Computed values

According to HSE06 ΔSCF on r2SCAN+rVV10 geometries, a C atom (in C6H15HfN2; bonded to 3 H and N; one of 2 alike) of the adsorbed product of the step O-Hf(NEtMe)3* → O-Hf(NEtMe)(NMeCHMe)* + HNEtMe (earlier: Hf(NEtMe)4 binds at O-H and loses NEtMe as HNEtMe) on HfO2(-111) (monoclinic, hydroxylated, 2.3 terminal OH nm⁻² + 2.3 bridging OH nm⁻²) (adsorbed at a surface density of 0.76 × 10¹⁴ per cm²) (remark: not checked against measurements; the product may have lower forms) has a binding-energy offset of the C 1s photoemission line from that of C bonded to one N and 3 H in Hf(NMeEt)4 gas of -0.15 eV.